Computed values

1. monoclinic HfO2, Li(Hf), charge -1, atom: Li with 5 O at 1.94 to 2.30 Å, part of the defect: HSE06 ΔSCF on r2SCAN geometries (remark: such values missed their lab check, which had only other elements) Li 1s XPS chemical shift vs. Li on the Hf site (q = -3) 0.53 eV
2. c-Si (Fd-3m) at a substitutional Te doping level of 9.2×10²⁰ cm⁻³ (atomic fraction 1.85%), neutral dopants arranged periodically, fixed undoped r2SCAN cell, without spin-orbit interaction: HSE06 on r2SCAN geometries (remark: not checked against measurements) carrier group velocity at the Fermi surface divided by that of the pristine host band, corrected for the array's zone folding 0.92, Bloch character of the unfolded band at the Fermi energy 74 %, site-projected band weight on Te (Fermi surface) 13 %, wavefunction weight of the undoped band on the replaced atom at kF 1.9 %
3. zinc-blende Ge0.5Si0.5 (F-43m), Ga(Si), ordered structure, -1 charge state, defect concentration 1×10²⁰ cm⁻³, electron-phonon scattering neglected: HSE06 (partly with r2SCAN force constants) + T-matrix and Boltzmann transport (remark: the same calculation in r2SCAN missed its lab check on dopants that give free carriers; the real, disordered material conducts heat much less well) lattice thermal conductivity at 300 K with defect scattering from the mass difference only 96.0 W/m·K, lattice thermal conductivity at 300 K with defect scattering from force-constant changes only 108 W/m·K
4. MgAl2O4 spinel (Fd-3m), N on O's site: r2SCAN with HSE06 band edges (remark: the carriers may be the host's own; a charge may not be stable; this method missed its lab check) maximum stable charge state 4 e